DFT results

* amorphous Ga2O3, Ga atom (neighbours O at 1.85, 1.89, 1.91 and 2.28 Å; H at 1.59 Å; nearest metal Ga at 2.91 Å; 1.59 Å from the defect) at an O vacancy holding one H (charge +1; as H on metal; the missing O was bonded to 3 Ga; nearest metals Ga at 1.8 Å, Ga at 2.0 Å, Ga at 2.3 Å, Ga at 3.1 Å and Ga at 3.2 Å): r²SCAN (remark: not checked against measurements; a learned potential made the glass; without the cell's charged background, about 0.2 eV higher per unit of positive charge; with the core hole its sign may differ) Ga 1s BE shift (initial state only) vs. mean Ga BE of the defect-free film -0.18 eV, Ga 1s binding energy shift without final-state effects, relative to the same atom in the absence of the defect -0.34 eV
* CHCO* → CH* + CO* on Ir(111): r2SCAN+rVV10//rev-vdW-DF2 (remark: the same calculation in rev-vdW-DF2 missed its lab check) intrinsic activation energy of the surface step, from the adsorbed reactant 0.37 eV
* amorphous 4:1:1 indium-gallium-zinc oxide, O atom (neighbours Ga at 1.81 Å (which has 4 O), In at 2.18 Å (6 O), In at 2.20 Å (5 O); 2.52 Å from the defect) at an O vacancy (charge +2; the missing O was bonded to 3 In and 1 Ga; nearest metals In at 2.2 Å, Ga at 2.2 Å, In at 2.4 Å, In at 2.7 Å and Zn at 3.0 Å), broadening width 1 eV, energies corrected to reproduce the experimental peak in ZnO: r2SCAN with a full core hole (remark: such values missed their lab check; a learned potential made the glass; includes a lasting rearrangement of the glass) X-ray absorption onset E_onset at the O K edge (0.25 Mb criterion) 531.39 eV, O K-edge XAS centroid (528–548 eV) 538.21 eV, energy position of peak 1 of 3 in the O K-edge X-ray absorption near-edge structure 533.2 eV, O K-edge absorption peak energy (2nd of 3 peaks) 538.9 eV, position of the 3rd of 3 oxygen K-edge X-ray absorption peaks 546.3 eV
* lithium nickel phosphide (Li₂Ni₁₂P₇) (P6̄, no. 174), r2SCAN-optimized geometry: HSE ballistic-limit conductance per cross-sectional area, current crossing the (0001) plane 0.519 ×10¹⁵ S/m², ballistic-limit conductance per cross-sectional area, current crossing the (101̄0) plane 0.301 ×10¹⁵ S/m², ballistic-limit conductance per cross-sectional area, current crossing the (112̄0) plane 0.302 ×10¹⁵ S/m², ballistic-limit conductance per cross-sectional area, current crossing the (101̄1) plane 0.482 ×10¹⁵ S/m²